rev-vdW-DF2//r2SCAN+rVV10 predicts that the reaction O(surface) + F2(g) → 2 F(surface) + 1/2 O2(g) on initially clean SrO-ended tetragonal SrTiO3(001) slab in which 2.5 O nm⁻² have each been replaced by 2 F (1.21 nm² supercell) (remark: not checked against measurements) has a ΔEr averaged over coverage from 0 to this value of -5.46 eV.
ωB97M-V/SMD//B3LYP-D4 predicts that cleavage of Si-O in Si(CH2OH)(OH)2-OSiH3 by the HF/H3O⁺ pair in water, Si(CH2OH)(OH)2-OSiH3 being a cluster model of either a low-k film or a silane monolayer (associative mechanism, 3 additional explicit waters, preformed etchant complex at 1 mol/L) (remark: this method missed its lab check) has an electronic energy change from the isolated reactants to the product complex of -67.0 kJ mol⁻¹.
rev-vdW-DF2 predicts that the surface step Rh(CH2CHCH2)2* + H* → Rh(CH2CHCH2)* + CH3CHCH2* on the (100) face of rhodium (remark: this method missed its lab check; the saddle is only one stage's, and another may be higher; DFT didn't follow the whole path) has an energy barrier measured from the isolated adsorbed reactants of 0.88 eV.
DFT (r2SCAN) gives an O atom (bonded to 3 Ga and 1 Zn; to 2 Ga and 2 Zn without the defect; 2.16 Å from the defect) at an O vacancy (charge +2; the missing O was bonded to 2 Ga and 1 Zn; nearest metals Ga at 2.1 Å, Zn at 2.1 Å, Ga at 2.5 Å, Zn at 2.8 Å and Ga at 3.1 Å) in amorphous gallium zinc oxide with an atomic Ga:Zn ratio of 2:1 (remark: such values missed their lab check; a learned potential made the glass; includes a lasting rearrangement of the glass) a ¹⁷O quadrupole coupling constant (C_Q) of 2.49 MHz and an electric-field-gradient (EFG) asymmetry η of 0.46.
rev-vdW-DF2 predicts that Al(N(CH3)2)3I adsorbed on Al/Cu-terminated θ-CuAl2(101) has a net charge of the adsorbed species by Bader analysis of -1.12 e, a work function change upon adsorption at one adsorbate per 1.88 nm² of -0.20 eV and an upper end of the adsorbate's harmonic vibrational spectrum of 3022 cm-1.
rev-vdW-DF2 gives the reaction RuCl4* + Si* → RuCl3* + SiCl* on Ru/Si-terminated CsCl-type RuSi(110) precovered with 14.4 Si per nm² (supercell area of 0.97 nm²) (remark: this method missed its lab check on clean surfaces' barriers; the surface itself rearranges; only an estimate, as no saddle converged; it binds differently on the clean surface) a change in transition-state energy from the clean surface, with both energies relative to the gas of 2.85 eV.
RPBE predicts that W diffusion along the coincidence interface of Ru(0001) with Ti(0001) (CSL-type match of 16:13 surface cells, in-plane rotation 13.9°, Ti strain 2.2% and 2.2%) (remark: the same calculation in r2SCAN missed its lab check; an idealized interface; metastable, as the host can rebuild around the defect) has an activation enthalpy of diffusion in the [2-1-10] direction, including any defect formation enthalpy of 3.36 eV, an activation enthalpy of diffusion in the [01-10] direction, including any defect formation enthalpy of 3.36 eV, an activation energy in the easiest direction minus the bulk value of -1.55 eV and an activation energy of the triple product sδD_gb minus that of bulk diffusion (easiest direction) of -1.66 eV.
DD-PBE0 on HSE06 geometries gives Cu replacing B in c-BN (charge +1, spin 3/2, about Td symmetry, nucleus: B with 4 N at 1.54 to 1.57 Å, 2.61 Å from the atom with the most spin, mean of 12 alike) (remark: the sign means little, as η is near 1) a CQ(¹¹B) of -0.27 MHz.
hybrid DFT (HSE06) gives P42/nmc Hf0.5Zr0.5O2 with S replacing 1.56% of the anions (stress-free, Hf16Zr16O63S SQS supercell, one configuration) (remark: not checked against measurements; the tetragonal cell is distorted, and is tetragonal only on average) a tr(ε∞)/3 of 4.56.
PBE0-D3(BJ)/SMD//B3LYP-D4 gives the cleavage of the Sn–O bond by aqueous F⁻ in the Sn(OH)F2-OSn(OH)3 cluster model of SnO2 (3 additional explicit waters, etchant concentration 1 mol/L, via initial coordination of the entering group to the metal) (remark: this method missed its lab check; the metal has fewer neighbors than in many solids, so may react far more easily than its film; the metal may hold too few waters; ωB97M-V's barriers on metals are below measured ones; forms with a further bridge, which can be much lower, were left out) a Δ‡G at 25 °C (greatest increase from the reactants or any preceding local minimum) of 65.0 kJ mol⁻¹ and a log10 of the Eyring rate constant per bond (s⁻¹) at 25 °C and 1 M etchant of 1.4.
DFT (r2SCAN) predicts that magnesium diffusion by exchange with a vacancy in trinickel silicide [Pm-3m] (substitutional on the Ni site, paired with a Ni vacancy, chemical potentials limited by the elemental phases or spontaneous vacancy formation, competing compounds neglected) (remark: this method missed its lab check; an upper bound; diffusion in real samples may be far faster) has an activation energy of diffusion with equilibrium vacancies, Ni-rich of 2.57 eV and an activation energy of diffusion with equilibrium vacancies, Si-rich of 1.99 eV.
DFT (r2SCAN) predicts that a Zn atom (bonded to 4 O; 3.64 Å from the defect) at interstitial H (charge -1; as H on metal; nearest metals Zn at 1.7 Å, Zn at 1.8 Å, Zn at 2.3 Å, Zn at 2.4 Å and Zn at 2.7 Å) in amorphous gallium zinc oxide with an atomic Ga:Zn ratio of 1:1 (remark: not checked against measurements; a learned potential made the glass; usually not the lowest form at this charge; includes a lasting rearrangement of the glass; without the cell's charged background, about 0.2 eV higher per unit of positive charge; with the core hole its sign may differ) has an initial-state Zn 1s core-level shift (CLS) from the mean Zn binding energy in the defect-free film of -0.32 eV and an initial-state chemical shift of the Zn 1s XPS binding energy from the same atom's defect-free value of -0.35 eV.
LAK on r2SCAN geometries gives a Zn atom (bonded to 5 O; to 4 O without the defect; 3.44 Å from the defect) at interstitial H (charge -1; as a hydroxyl; nearest metals Zn at 2.4 Å, In at 2.5 Å, Zn at 2.6 Å, In at 2.7 Å and Zn at 2.7 Å) in amorphous In-Zn oxide (In:Zn = 1:2) (remark: such values missed their lab check; a learned potential made the glass; it may ionize in a larger cell; metals trap two of the electrons, and in HSE06 such forms are almost never as stable as charge +1) a ⁶⁷Zn quadrupole coupling constant (C_Q) of 14.5 MHz.
rev-vdW-DF2 predicts that the reaction MoBr2* + H* → MoBr* + HBr* on Si-terminated hexagonal MoSi2(10-11) (remark: this method puts whole depositions too far uphill) has a reaction energy with each species adsorbed separately of 1.26 eV.
HSE06-D3(BJ)//r2SCAN+rVV10 predicts that the reaction H* + H* → H2(g) (recombinative desorption) at two neighbouring top atoms (Al-H and Al-H) on H-covered AlN(0001) (θ(H) = 3/4 of atop sites, 1.00 nm² surface cell) (remark: its k-points omit Γ, so the gap may be too wide) has a calculated band gap of the thin slab before the reaction step (surface states included) of 4.84 eV, a position of the slab's highest filled level on the vacuum scale prior to the reaction step of -8.65 eV, a lowest unoccupied eigenvalue of the slab prior to the step (E_vac = 0) of -3.81 eV, a calculated gap between the highest occupied and lowest unoccupied levels of the reacted thin slab (surface states included, any gaseous product removed) of 1.77 eV, a highest occupied level of the slab relative to the vacuum level after the reaction and removal of any gaseous product of -5.73 eV and a slab LUMO energy relative to vacuum after the reaction step (any gaseous product removed) of -3.96 eV.
HSE06 ΔSCF on r2SCAN geometries gives Sc on Zr's site next to Ti on Zr's site in monoclinic ZrO2 [P21/c] (charge -1, atom: Ti with 7 O at 1.83 to 2.37 Å, part of the defect) (remark: such values missed their lab check, which had only other elements) a Ti 2p core-level binding energy shift relative to substitutional Ti on the Zr site in charge state 0 of -0.30 eV.